First-principles data

Zr2FeCo (P4/mmm); DFT (r2SCAN); reflectivity at 450 nm 51 %; reflectivity at 550 nm 51 %; reflectivity at 633 nm 51 %; reflectivity at 650 nm 51 %
intermetallic RhIn4 (P4/mmm); DFT (r2SCAN); Rh 4d PDOS per atom integrated over occupied states 8.5; mean energy of the filled rhodium 4d states measured from the Fermi level -2.48 eV; In 5s PDOS per atom integrated over occupied states 1.1; mean energy of the filled indium 5s states measured from the Fermi level -5.54 eV; In 5p PDOS per atom integrated over occupied states 1.8; mean energy of the filled indium 5p states measured from the Fermi level -3.12 eV
Mn2CoGaN (C2/m); DFT (r2SCAN); maximum local spin magnetic moment μ_spin within a sphere 2.93 μ_B
EuH2SiO4 (I-42d); DFT (r2SCAN); net spin moment 0.88 Bohr magnetons per atom
La4PtTe3 (lanthanum platinum telluride) (Cmmm); r2SCAN+rVV10; La 5d PDOS per atom integrated over occupied states 2.1; mean energy of the filled lanthanum 5d states measured from the Fermi level -2.66 eV; La 4f PDOS per atom integrated over occupied states 0.2; mean energy of the filled lanthanum 4f states measured from the Fermi level -2.46 eV; Pt 5d PDOS per atom integrated over occupied states 8.9; mean energy of the filled platinum 5d states measured from the Fermi level -3.48 eV
Cd2FeI6 (cadmium iron iodide) (C2/m); r2SCAN+U+rVV10; maximum local spin magnetic moment μ_spin within a sphere 3.67 μ_B
NbTe3 (niobium telluride) (Cmcm); r2SCAN+rVV10; plasma energy 3.13 eV; r.m.s. Fermi speed 4.92 ×10⁵ m/s; ρ0λ product 25.6 ×10⁻¹⁶ Ω m²; ħω_p,min 1.50 eV; largest principal value of ωp 4.42 eV; electrical resistivity times electron mean free path (ρ·λ) for transport along the best axis 13.3 ×10⁻¹⁶ Ω m²
Na2TlSnBr6 (R3); r2SCAN+rVV10; net spin moment 0.00 Bohr magnetons per atom
Bi3O3(AsO4) (R3m); r2SCAN shifted to the HSE06 gap + SOC; long-wavelength index of refraction 2.24; high-frequency dielectric constant 5.02; refractive index n (λ = 589 nm) 2.35; zero-frequency electronic birefringence Δn(0) 0.089; birefringence at 589 nm 0.112; reciprocal dispersive power 14
intermetallic ZrCu2Zn3 (P63/mmc); DFT (r2SCAN); g(EF) 0.38 per eV per atom
molybdenum phosphide (Pnma); DFT (r2SCAN); L* (CIELAB colour) 76; CIE a* 2; CIE 1976 b* coordinate 3; C* (CIELAB color) 4
Ba2Sc2O5 (barium scandium oxide) (C2/c); DFT (r2SCAN); average atomic basin volume of barium from Bader analysis 24.9 Å³; average atomic basin volume of scandium from Bader analysis 10.0 Å³; average atomic basin volume of oxygen from Bader analysis 17.8 Å³
MoSb2O6 (P-1); DFT (r2SCAN); bulk elastic modulus 48 GPa
Ba5Sb2P (Pnma); r2SCAN+rVV10; Sb-site Vzz 4.66 ×10²¹ V/m²; ηQ(Sb) 0.32; Sb NQCC (absolute value) 61.2 MHz; highest-frequency Sb NQR line 18.0 MHz; P-site Vzz 1.79 ×10²¹ V/m²; ηQ(P) 0.01
FeSeBr7 (Pc); r2SCAN+U+rVV10; calculated rate of change of the minimum vertical gap with the natural logarithm of volume 0.38 eV; relative change in magnetic moment per unit volumetric strain, (dM/M)/(dV/V) 0.03; modulus of hydrostatic compression 10.9 GPa
YHfP2 (yttrium hafnium phosphide) (R-3m); DFT (r2SCAN); bulk elastic modulus 119 GPa